Simulation summary

crystal & symmetry & system & theory & remark & result \\
\hline
a-InGaZnO (In:Ga:Zn = 2:1:3) & - & O atom (bonded to 2 In and 2 Zn at 1.96 to 2.18 Å), sample 2, generated by quenching, no defect introduced & LAK on r2SCAN geometries & such values missed their lab check; a learned potential made the glass & ¹⁷O quadrupolar coupling constant C_Q -2.99 MHz \\
amorphous Al$_{2}$O$_{3}$ with 7.2 OH per 100 Å² of surface & - & reaction CHO2* + H2 → HCOOH + H* at a full inhibitor layer of HCOOH (bound by HCOOH + OH* → CHO2* + H2O; 4.5 per nm²), 1.11 nm² surface unit cell & r2SCAN+rVV10 & one patch of a glass that a learned potential made; the slab has a lower form & d(H–Al) of the new bond in the product 1.60 Å \\
clean W(110) & - & reaction C2H5S* → C2H5* + S* at a full inhibitor layer of ethanethiol (bound by EtSH → C2H5S* + ½ H2; 6.1 per nm²), 1.48 nm² surface unit cell & RPBE//r2SCAN+rVV10 & r2SCAN+rVV10 missed its lab check on layers' densities and losses; other bonds change too & activation barrier 0.83 eV \\
CH$_{2}$C(C)C(C)CH$_{2}$ on the (0001) surface of ruthenium precovered with 11.8 oxygen atoms per nm² & - & 1.02 nm² surface supercell & rev-vdW-DF2 & - & Bader charge on the adsorbate (net) -0.42 e; Δφ on adsorption -1.12 eV; top harmonic vibrational frequency of the adsorbed species 3155 cm-1 \\
fluorite-type NiSi$_{2}$ & - & niobium at the nickel position & r2SCAN & not checked against measurements & one third of the trace of the isotropic elastic dipole tensor, Tr(P)/3 (positive if the defect expands the lattice) 16.2 eV \\
the Pd adatom on Pd/Si-terminated Fe2P-type Pd2Si(0001) & - & ideal cut, lowest-energy termination & r2SCAN + transition-state theory with r2SCAN vibrations & this method missed its lab check on pure metals' adatoms; the vibrations may not be converged with the k-points; the crystal distorts easily, so it may depend on the cell; may be far off, as the crystal is nearly unstable & log10 of the defect diffusion coefficient in cm²/s at 300 °C -7.7; lg(δD) for surface mass transport, δD in cm³/s, T = 100 °C, stoichiometric crystal -26.1; lg(δD) for surface mass transport, δD in cm³/s, T = 300 °C, stoichiometric crystal -20.8; lg(δD) for surface mass transport, δD in cm³/s, T = 400 °C, stoichiometric crystal -19.2 \\
aqueous-phase scission of the silicon–oxygen bond in Si(OSiH$_{3}$)$_{2}$Cl-OSiH$_{3}$ (a molecular model for SiO$_{2}$) by HF & - & associative attack at 1 molar etchant, with 3 more water molecules included explicitly & B3LYP-D4/C-PCM & this method missed its lab check & increase in Gibbs energy at 25 °C across the pair of points setting the barrier in ωB97M-V 63.5 kJ mol⁻¹ \\
gaseous (tert-butylimido)tris(diethylamido)tantalum (Ta(NtBu)(NEt2)3) & - & N atom (bonded to C and Ta), isolated molecule & HSE06 ΔSCF on r2SCAN+rVV10 geometries & its lab check passed, but lacked some of these elements & binding energy E$_{b}$ of the nitrogen 1s level with respect to the vacuum level on a scale anchored to one measured peak 401.61 eV; N 1s core-level shift with respect to N bound to 3 H atoms in gaseous NH$_{3}$ -3.91 eV \\
gas-phase dissociative electron attachment e⁻ + GaMe2(NHMe) → GaMe(NHMe)⁻ + CH3 & - & - & PBE0-D3(BJ)//ωB97X-D3(BJ) & not checked against measurements & thermochemical threshold E$_{th}$(0 K) 2.06 eV \\
gas-phase dissociative ionization e⁻ + AlH(NEtMe) → AlH + NEtMe⁺ (rearranged) + 2 e⁻ & - & - & r2SCAN-D4//ωB97X-D3(BJ) & not checked against measurements & thermochemical threshold E$_{th}$(0 K) 7.96 eV \\
a-InGaZnO (In:Ga:Zn = 4:2:3) & - & hydroxyl's O at interstitial H (charge -1; with two electrons trapped on metals) & r2SCAN ΔSCF & a learned potential made the glass; without the cell's charged background, about 0.2 eV higher per unit of positive charge; most sites may ionize in a larger cell; some sites include a lasting rearrangement of the glass; most sites are probably less stable than at charge +1 & average O 1s binding energy shift of 23 sites with respect to the O average in the defect-free film 1.09 eV; lowest of 23 site-resolved oxygen 1s binding-energy shifts, with the oxygen mean in the defect-free film taken as zero 0.53 eV; O 1s core-level shift (CLS) from the mean O 1s BE of the defect-free film, maximum across 23 sites 1.89 eV; ΔBE(O 1s) vs. the defect-free film's O mean, avg. of the 3 sites bonded to 1 Ga + 1 Zn 1.29 eV; site-averaged O 1s CLS in 2-fold indium coordination (4 sites, site BE minus mean O BE in the defect-free film) 0.88 eV; ΔBE(O 1s) vs. the defect-free film's O mean, avg. of the 5 sites bonded to 2 In + 1 Zn 0.99 eV \\
a Ga dangling bond (backed by three N) near the interface of SiO2 on GaN(1-100) & - & 0.7 Å into the GaN from interface 1, total charge 0, reaction: Ga• + H2 → Ga-H + H & RPBE & one path at one site in one model; the end was held apart, and is no minimum; a doubtful saddle; no saddle lies above both ends; not checked against measurements & reverse activation energy 0.00 eV \\
atomic fluorine adsorbed on iridium (211) with CO preadsorbed at 7.3 per nm² & - & 1.09 nm² surface supercell & rev-vdW-DF2 & the layer rearranges into a lower form than its reference & d$_{min}$(F–Ir), adsorbate F to surface Ir 1.95 Å \\
ZnEt2 adsorbed on bare β-Si3N4(0001) & - & coverage 0.67 per nm², reacted: split into ZnC2H5 (on N and Si) and C2H5 (on Si), 1 Zn-C bond opened & HSE06-D3//r2SCAN+rVV10 & not checked against measurements; the surface is metastable, as it has a lower form; other products may be lower & reaction energy for chemisorption from the gas, with reaction at the surface (negative = exothermic) -4.66 eV \\
α-cristobalite SiO$_{2}$(101) slab with single (Q3) silanols at a coverage of 4.9 nm⁻² & - & Zn atom (in C2H7HfO3Zn; bonded to 2 O and C) of the adsorbed product of the step Hf-O-H* + ZnEt2 → Hf-O-ZnEt* + C2H6 (earlier: HfCl4 binds at O-H and loses Cl as HCl, then H2O replaces the grafted group's Cl with OH, releasing HCl (three times)), adsorbed at a surface density of 0.61 × 10¹⁴ per cm² & r2SCAN ΔSCF on r2SCAN+rVV10 geometries & not checked against measurements; the product may have lower forms & core-level Zn 2p3/2 binding-energy shift (relative to Zn bonded to 2 C in gaseous ZnEt2) -0.28 eV; initial-state part of the Zn 2p3/2 shift (relative to Zn bonded to 2 C in gaseous ZnEt2) 0.18 eV; final-state (screening) part of the Zn 2p3/2 shift (relative to Zn bonded to 2 C in gaseous ZnEt2) -0.46 eV \\
zinc-blende InP & F-43m & H on P's site, charge +2, H relaxed off the site, no free-carrier scattering, 1e20 defects/cm³ & PBEsol (partly with r2SCAN force constants) + T-matrix and Boltzmann transport & the same calculation in r2SCAN missed its lab check on dopants that give free carriers; the defect's scattering is probably a little low & LTC at 300 K with the defect modelled solely by changes in interatomic force constants 12.5 W/mK \\
gaseous Si(CH3)3(OH) & - & - & PBE0-D3(BJ) & - & C-H bond distance 1.09 Å; shortest Si–C bond 1.860 Å; max. Si-C bond length 1.87 Å; Si-O bond distance 1.66 Å; O-H bond distance 0.96 Å \\
single In atom on unsupported 1H-phase MoSe$_{2}$ monolayer with one substitutional O at an upper-face Se site & - & at the saddle point for penetration through the sheet & r2SCAN+rVV10 & - & atom height above the monolayer mid-plane -1.14 Å; q$_{Bader}$(In) 0.78 e; site-projected moment of In (Hirshfeld scheme) 0.06 μ_B; net spin moment 1 μ_B; d$_{min}$(In–Se) 2.39 Å; d$_{min}$(In–Mo) 2.62 Å \\
neutral Kr atom interacting with a second neutral Kr atom in vacuum & - & lowest electronic state found, unrestricted calculation & scalar-relativistic CCSD(T) & unlike r2SCAN's & net number of unpaired spins at a separation of 1.2 Å 0.00 \\
β-Ga$_{2}$O$_{3}$ & No. 12 & carbon–chlorine defect pair (C$_{O}$–Cl$_{O}$), charge -1, on the O site with 4 Ga at 1.87 to 2.07 Å and the O site with 3 Ga at 1.84 to 1.94 Å, atom: Cl with 3 Ga at 2.20 to 2.50 Å and 2 O at 2.79 Å, part of the defect & r2SCAN ΔSCF & such values missed their lab check, which had only other elements & ΔE$_{B}$(Cl 2p) relative to Cl_O (q = +1) -1.27 eV; initial-state component of the Cl 2p XPS chemical shift, referenced to chlorine substituting for oxygen in the +1 charge state -1.24 eV; final-state relaxation contribution to the Cl 2p BE shift (reference: Cl on the O sublattice at charge +1) -0.03 eV \\
monoclinic (P21/c) HfO2 with In on 12.5% of the cation sites and Nb on 12.5% of the cation sites & - & stress-free, one quasi-random Hf24In4Nb4O64 cell & LDA & not checked against measurements & pseudocubic lattice parameter, shortest axis 5.041 Å; length of the middle pseudocubic axis 5.143 Å; long-axis lattice parameter of the pseudocubic cell 5.201 Å \\
H-covered Ge(001)-2×1, strained by −1.5% in its plane & - & reaction H* + H* → H2(g) (recombinative desorption; both atoms leave one Ge atom) with both atoms from the first of two neighbouring top atoms that aren't dimerised (GeH-H and GeH-H), 2.48 nm² cell & ωB97M-V//r2SCAN+rVV10 & not checked against measurements; includes a rearrangement after desorption & desorption energy of the gaseous product -0.09 eV \\
Ca-doped polar orthorhombic ZrO$_{2}$ (Pca2₁) with Ca on 3.12% of cation sites and charge-compensating vacancies on 1.56% of O sites & - & (001) epitaxial film, -2% biaxial strain, alloy modeled by one Zr$_{31}$CaO$_{63}$ SQS & LDA & not checked against measurements & mean strain-clamped static permittivity, electronic plus ionic 23.8; out-of-plane static dielectric constant at fixed strain 27.4; ε$_{∞}$ (mean) 5.43; static dielectric constant for E ∥ a (long axis), clamped cell 19.9; static relative permittivity ε$_{r}$ along the b axis at constant strain 24.2; static dielectric constant parallel to the polarization axis c at constant strain 27.4 \\
YRhGa & No. 62 & at the r2SCAN equilibrium geometry, lattice constants ordered b < a < c & r2SCAN + SOC + Boltzmann transport with a constant mean free path & not checked against measurements & orbital MR (B ⊥ I, Bλ = 100 T nm, three-axis average) 3.5 %; orbital MR (B ⊥ I, Bλ = 1000 T nm, three-axis average) 74 %; relative resistivity change from orbital motion in a longitudinal magnetic field, averaged over three axes at Bℓ = 100 T nm 1.4 %; relative resistivity change from orbital motion in a longitudinal magnetic field, averaged over three axes at Bℓ = 1000 T nm 23 % \\